| crystal | case | method | remark | base-10 logarithm of the per-site net rate in s⁻¹ at 150 °C, assuming no competing reactions | base-10 logarithm of the per-site net rate in s⁻¹ at 250 °C, assuming no competing reactions | base-10 logarithm of the per-site net rate in s⁻¹ at 350 °C, assuming no competing reactions |
|---|---|---|---|---|---|---|
| a-SiO$_2$ slab with 4.1 surface OH per nm² | reaction O-H* + Ru(EtCp)(dmpd) → O-Ru(EtCp)* + Hdmpd (Ru(EtCp)(dmpd) = (2,4-dimethylpentadienyl)(ethylcyclopentadienyl)ruthenium) at a full inhibitor layer of acetic acid (bound by AcOH + OH* → C2H3O2* + H2O; 3.4 per nm²), less one molecule per cell,, A = 1.45 nm², P = 10 Pa | transition-state theory on HSE06-D3(BJ)//r2SCAN+rVV10 | not checked against measurements; one patch of a glass that a learned potential made; the slab has a lower form; with estimated vibrations | -10.2 | -8.6 | -7.4 |